Simulation summary

Sr₂PO₃N (Pnma), O vacancy, Wyckoff 8d, x = 0.23, y = 0.53, z = 0.33 by r2SCAN with HSE06 band edges (remark: further charges may be stable) -> ε(2+/+) − Ev 1.34 eV, Ec − ε(2+/+) 3.91 eV, ε(+/0) − Ev 1.76 eV, Ec − ε(+/0) 3.49 eV, ε(0/2-) − Ev 4.67 eV, Ec − ε(0/2-) 0.58 eV
ordered WSe₀.₅S₁.₅ (Pm), Se on the W site, site 1a: 0 0 0 by DD-RSH-CAM -> ε(+/0) − Ev 0.01 eV, Ec − ε(+/0) 1.55 eV, ε(0/-) − Ev 0.83 eV, Ec − ε(0/-) 0.73 eV, ε(-/2-) − Ev 1.41 eV, Ec − ε(-/2-) 0.15 eV
delafossite CuRhO2 (R-3m), interstitial O by HSE06 hybrid DFT -> ε(+/0) − Ev 0.78 eV, Ec − ε(+/0) 1.48 eV, ε(0/-) − Ev 1.95 eV, Ec − ε(0/-) 0.30 eV
ordered GeSe₀.₇₅S₀.₂₅ (P1̄), Zr-for-Ge substitution, 2i Wyckoff site with reduced coordinates (0.24, 0.62, 0.62) by DD-RSH-CAM (remark: further charges may be stable) -> ε(2+/+) − Ev 0.58 eV, Ec − ε(2+/+) 0.87 eV
beta-trisilicon tetranitride, complex formed by a P-for-Si substitution and the Si vacancy by r2SCAN meta-GGA (remark: the host may rearrange around P_Si–v_Si(+1); the host may rearrange around P_Si–v_Si(0); P_Si–v_Si can rearrange into a lower defect) -> ε(+/0) − Ev -0.17 eV
benitoite-type BaSi₄O₉, K-for-Ba substitution by DD-RSH-CAM (remark: further charges may be stable) -> ε(+/0) − Ev 1.59 eV, Ec − ε(+/0) 6.91 eV, ε(0/-) − Ev 2.16 eV, Ec − ε(0/-) 6.34 eV
SiSeS (P21/c), F on S's site by HSE06 hybrid DFT -> ε(+/0) − Ev 1.61 eV, Ec − ε(+/0) 2.09 eV, ε(0/-) − Ev 2.25 eV, Ec − ε(0/-) 1.44 eV
Ba₂OSe (Pmn2₁), Se vacancy by r2SCAN+rVV10 with HSE06 band edges (remark: further charges may be stable) -> ε(2+/+) − Ev 1.47 eV, Ec − ε(2+/+) 1.43 eV, ε(+/0) − Ev 2.59 eV, Ec − ε(+/0) 0.31 eV
BaYCuTe₃ (Cmcm), Y on the Ba site by r2SCAN+rVV10 with HSE06 band edges -> ε(+/0) − Ev 1.13 eV, Ec − ε(+/0) 0.03 eV
BaSi(PO₄)₂ (C2/m), Si vacancy by r2SCAN with HSE06 band edges (remark: further charges may be stable) -> ε(3-/4-) − Ev 4.45 eV, Ec − ε(3-/4-) 2.95 eV
InAsS₄ (I4̄), Sn-for-In substitution by r2SCAN+rVV10 with HSE06 band edges (remark: further charges may be stable) -> ε(+/-) − Ev 1.95 eV, Ec − ε(+/-) 0.98 eV
Ba2Sn (Pnma), Ba vacancy, site 4c at 0.02 0.25 0.18 by r2SCAN with HSE06 band edges -> ε(0/-) − Ev 0.01 eV, Ec − ε(0/-) 0.36 eV, ε(-/2-) − Ev 0.03 eV, Ec − ε(-/2-) 0.34 eV
BiIn₃S₄ (Cc), F-for-S substitution, site 4a: 0.37 0.22 0.07 by HSE06 hybrid DFT -> ε(+/0) − Ev 1.19 eV, Ec − ε(+/0) 0.01 eV
Hg₄BeSe₅ (I4̄), Be vacancy by r2SCAN+rVV10 with HSE06 band edges (remark: further charges may be stable) -> ε(2+/0) − Ev 0.13 eV, Ec − ε(2+/0) 0.49 eV, ε(0/2-) − Ev 0.33 eV, Ec − ε(0/2-) 0.29 eV
KLaTe2 (R-3m), F on Te's site by r2SCAN+rVV10 with HSE06 band edges -> ε(+/0) − Ev 2.14 eV, Ec − ε(+/0) 0.06 eV
LaHPo (P6̄m2), Po vacancy by HSE06 hybrid DFT (remark: further charges may be stable) -> ε(2+/+) − Ev 1.05 eV, Ec − ε(2+/+) 1.18 eV, ε(+/0) − Ev 1.78 eV, Ec − ε(+/0) 0.45 eV